Al6CuTa (P4/mmm), neutral Al vacancy (VAl) (next to 8 Al and 4 Cu), 32 atoms per supercell, pure elements as reference; HSE06 (remark: doubtful: it includes the strain energy of another functional's geometry); ΔE_f -0.29 eV
Pt4V(110) slab (I4/m), 8.7 Å thick film; AM05; theoretical band-gap energy 0.00 eV
FeNi3(110) slab (P4/mmm), 7.0 Å thick film; r2SCAN; theoretical band-gap energy 0.00 eV
ScInGaCrO6 (R3); LDA+U; largest on-site spin moment 2.826 μB
As2CuZr6, (10-10)-cut slab, approximately 13 Å thick, indexed in the unit cell of the ordered structure; PBEsol; unit-cell parameter a 3.651 Å; unit cell dimension b 7.377 Å; avg. NN distance r_NN 2.705 Å; thickness between the outermost atoms 11.07 Å
Mg2IrAl3 (P63/mmc), (10-10) surface, 4.5 Å film; r2SCAN; avg. NN distance r_NN 2.700 Å; vertical distance between the film's topmost and bottommost nuclei 3.078 Å; shortest interatomic distance 2.604 Å
FeSi2 (iron disilicide) (Cmce), Ag-on-Fe substitution (AgFe) (site 2 of 2), 1/8 substitution; DD-RSH-CAM (remark: doubtful: the moment doesn't fit the electron count, so bands are partly filled on this k-mesh); theoretical energy separation between the highest filled and lowest empty states 0.000 eV; net μ_spin per cell 2.5 μB; largest on-site spin moment 2.725 μB
Bi2O2Se (bismuth oxyselenide) (I4/mmm), Fe-on-Bi substitution (FeBi), 1/10 substitution; HSE06; substitutional energy 0.06 eV
CSbTi2 (P6_3/mmc); r2SCAN+SOC (remark: doubtful: it includes the strain energy of another functional's geometry); ΔH_f -0.81 eV per atom
Ba3Ga2 (C2/c); PBEsol (remark: without LO-TO splitting); maximum zone-center phonon frequency (no LO-TO splitting) 179 cm^-1
CoO (P63mc), (11-20) surface, 8.6 Å film; HSE06 (remark: not the ground state); theoretical band-gap energy 1.85 eV
Mn2Fe5 (P-1); PET-OMat-S (machine-learned potential); average volume per atom 11.2 Å³ per atom
Br6MgRbSb(11-20) slab (P312), 7.1 Å thick film; PBEsol; theoretical smallest direct gap 2.915 eV
Sr2AlNbO6 (I4/m), neutral O interstitial, 40-atom cell; PBEsol; maximum change in position of a host atom 0.458 Å
AlTi2W(110) slab (Fm-3m), 4.5 Å thick film; PBEsol; work function Φ 4.23 eV
Hf5S3Se5Te2 (P3m1), I-on-Se substitution (ISe) (site 2 of 5), 1/15 substitution; TM (remark: doubtful: it includes the strain energy of another functional's geometry); substitutional energy 0.54 eV